DFT results

Q: What does PBEsol+D3 give for rhombohedral Mg₂Zn₃S₅ (R3m)?
A: The V/N is 20.4 Å^3/atom.

Q: What does HISS give for LaRuSi3 (Fmm2)?
A: The V/N is 17.7 Å^3/atom.